calcium carbonate in #2, (0 0 1)-oriented surface, 18.7 Å film
functional: HSE06
calculated minimum direct band gap: 6.244 eV